Computed values

Within rev-vdW-DF2, AlH2Cp adsorbed on Al-terminated Al3Ta(110) (remark: this method missed its lab check on binding energies) is found to have a harmonic free energy of adsorption at 10 Pa (200 °C) of -1.09 eV, a harmonic free energy of adsorption at 10 Pa (300 °C) of -0.81 eV and a harmonic free energy of adsorption at 10 Pa (400 °C) of -0.53 eV.